First-principles data

| crystal | system | functional | γ_surf [J/m^2] |
|---|---|---|---|
| wurtzite GaSb(10-10) surface | 14.9 Å thin film | PBEsol | 0.5 |